DFT results

1. a-HfO2 with an OH site density of 6.7 sites/nm², reaction O-H* + LaCp3 → O-La(C5H5)2* + CpH (LaCp3 = tris(cyclopentadienyl)lanthanum) at a full inhibitor layer of aniline (bound by aniline + OH* → C6H6N* + H2O; 4.2 per nm²), 10 Pa gas pressure, 1.19 nm² cell: transition-state theory on HSE06-D3(BJ)//r²SCAN+rVV10 (remark: not checked against measurements; a surface atom is drawn up, over an unknown barrier; an unconfirmed saddle; one patch of a glass that a learned potential made; with estimated vibrations) log10 of the rate constant from the adsorbed state in s⁻¹ at 250 °C -16.8